crystal & symmetry & theory & remark & result \\
\hline
Co$_2$PtNi$_2$Al$_5$ & #38 & DFT (r2SCAN) & doubtful: it includes the strain energy of another functional's geometry & ΔE$_f$ -0.67 eV atom⁻¹ \\
Cs₃KRb₂S₆ & #44 & hybrid DFT (HSE06) & - & calculated E$_g$ (direct) 3.079 eV \\
PdNi$_3$Ge$_2$ & #99 & WC & - & N(E) within ~0.2 eV of E$_F$ 0.214 states/eV per atom \\
Al$_3$In$_2$P$_2$Sb$_3$ & #8 & optB88-vdW & doubtful: it includes the strain energy of another functional's geometry & ΔE$_f$ -0.29 eV atom⁻¹ \\